First-principles data

Mn6NO in R-3 was studied in r2SCAN+rVV10 (remark: not the ground state; doubtful), where its theoretical E_gap equals 0.00 eV.